With r²SCAN+rVV10, we obtain for the etch step (*Ge)(*Si)(*SiH)SiF + HF(g) + H2O(g) → (*Ge)(*Si)SiF2 + *SiH2 + H2O(g) (HF breaking the Si-Si dimer bond, with H2O as the proton's relay; Ge in place of one of the site's Si neighbours) on Si(100)-(2×1), with one H on each dimer atom (1.18 nm² cell) an interatomic Si-F distance in the activated complex (bond made by the reaction) of 1.67 Å, an interatomic O-H distance in the activated complex (bond made by the reaction) of 1.01 Å, an interatomic Si-H distance in the activated complex (bond made by the reaction) of 2.09 Å, a F-H separation at the saddle point (bond broken in the reaction) of 1.53 Å, an O-H separation at the saddle point (bond broken in the reaction) of 1.05 Å and a Si-Si interatomic distance at the saddle point, a bond the reaction breaks of 3.29 Å.